* lead europium sulfide (Pb2EuS3) (space group P-3m1): r2SCAN+rVV10 Pb-site Vzz 0.17 ×10²¹ V/m², lead electric field gradient (EFG) asymmetry parameter 0.00, Eu-site Vzz 1.87 ×10²¹ V/m², europium electric field gradient (EFG) asymmetry parameter 0.00, magnitude of e²qQ/h at the Eu site 40.8 MHz, highest zero-field quadrupole resonance frequency of the Eu nuclei 12.2 MHz